Simulation summary

HNMe2-adsorbed clean Ir(111) slab, coverage 0.98 per nm², intact | rev-vdW-DF2 | shortest bond length between an N atom of the adsorbate and an Ir atom of the surface 2.20 Å